First-principles data

Calculations on monoclinic strontium orthogermanate in P2_1/c with r2SCAN meta-GGA yield a c_v at 298 K of 0.449 J/(g K).
With r2SCAN meta-GGA, we obtain for TiO(SO4)·H2O in P212121 a c_v at 298 K of 0.832 J/(g K).
With r2SCAN meta-GGA, we obtain for stannite Cu2HgGeS4 a c_v at 298 K of 0.345 J/(g K).
With r2SCAN+U, we obtain for BaMnB2O5 in P21/c a c_v at 298 K of 0.500 J/(g K).
Calculations on tetragonal MgHgZn2S4 in I-42m with r2SCAN meta-GGA yield a c_v at 298 K of 0.373 J/(g K).
With r2SCAN meta-GGA, we obtain for orthorhombic ordered Ga0.25Al0.75N in Pmn2_1 a c_v at 298 K of 0.600 J/(g K).
With r2SCAN meta-GGA, we obtain for hexagonal Gd3MnGaS7 in P6_3 a c_v at 298 K of 0.335 J/(g K).
With r2SCAN meta-GGA, we obtain for CdZn7Se8 in F-43m a c_v at 298 K of 0.316 J/(g K).
With r2SCAN meta-GGA, we obtain for trigonal Ca2H3Br in P-3m1 a c_v at 298 K of 0.577 J/(g K).
Calculations on CdZnSi2As4 in I-4 with r2SCAN meta-GGA yield a c_v at 298 K of 0.338 J/(g K).
Calculations on rhombohedral ScSbSe3 in R3m with r2SCAN+rVV10 yield a c_v at 298 K of 0.296 J/(g K).
Calculations on triclinic BaFe2(PO4)2 in P1 with r2SCAN+U yield a c_v at 298 K of 0.512 J/(g K).
With r2SCAN+U, we obtain for tetragonal Ba5Y8Mn4O21 in I4/m a c_v at 298 K of 0.410 J/(g K).
With r2SCAN+U, we obtain for pyroxene CaNiGe2O6 a c_v at 298 K of 0.544 J/(g K).
Calculations on monoclinic CsRbAuSb in P2_1/m with r2SCAN+rVV10 yield a c_v at 298 K of 0.183 J/(g K).
With r2SCAN meta-GGA, we obtain for YGeF7 in P21/c a c_v at 298 K of 0.617 J/(g K).
With r2SCAN meta-GGA, we obtain for orthorhombic Rb2Co3S4 in Ibam a c_v at 298 K of 0.437 J/(g K).
Calculations on Sr3AsP in P21/c with r2SCAN+rVV10 yield a c_v at 298 K of 0.325 J/(g K).
With r2SCAN meta-GGA, we obtain for BiMgVO5 in P21/c a c_v at 298 K of 0.413 J/(g K).
Calculations on monoclinic ZnMnP2O7 in P2_1/c with r2SCAN+U yield a c_v at 298 K of 0.619 J/(g K).
With r2SCAN meta-GGA, we obtain for monoclinic GaAl2P3 in Cc a c_v at 298 K of 0.577 J/(g K).
Calculations on rhombohedral manganese phosphorus trisulfide in R-3 with r2SCAN+rVV10 yield a c_v at 298 K of 0.586 J/(g K).
With r2SCAN meta-GGA, we obtain for monoclinic CaSbF5 in P2_1/c a c_v at 298 K of 0.594 J/(g K).
Calculations on (C6H8N4)I2 in C2/m with r2SCAN+rVV10 yield a c_v at 298 K of 0.514 J/(g K).
Calculations on tetragonal Ga4GeSb2Te in I-42m with r2SCAN+rVV10 yield a c_v at 298 K of 0.262 J/(g K).
Calculations on hexagonal Ba4OBr6 in P6_3mc with r2SCAN+rVV10 yield a c_v at 298 K of 0.254 J/(g K).
Calculations on tetragonal cesium tetrafluoromanganate(II) in I4/mmm with r2SCAN+U yield a c_v at 298 K of 0.410 J/(g K).
Calculations on hexagonal LiMg(NH3)2(BH4)3 in P6_3/m with r2SCAN meta-GGA yield a c_v at 298 K of 2.40 J/(g K).
Calculations on trigonal BiScTeO6 in P-31c with r2SCAN meta-GGA yield a c_v at 298 K of 0.359 J/(g K).
Calculations on rhombohedral lithium hexafluorobismuthate in R-3 with r2SCAN meta-GGA yield a c_v at 298 K of 0.506 J/(g K).
Calculations on tetragonal CaMnFeF6 in P4_2nm with r2SCAN+U yield a c_v at 298 K of 0.741 J/(g K).
With r2SCAN meta-GGA, we obtain for rhombohedral Y3Mg2VS8 in R-3m a c_v at 298 K of 0.509 J/(g K).